DFT results

Calculations on the neutral point defect V_Cr in CrN (chromium(III) nitride) (I4/mmm, tetragonal) (cell size N_atoms = 32) with AM05 yield a total magnetic moment per cell of 2.163 μ_B and a largest local magnetic moment (spin contribution) of 2.116 μ_B.
With WC, we obtain for a nanosheet of Nb4S2Te5Se (remark: doubtful: it includes the strain energy of another functional's geometry) a mixing enthalpy ΔH_mix with respect to Nb2SSe3 and Nb2STe3 in the same 2D structure of -6.180 meV per atom.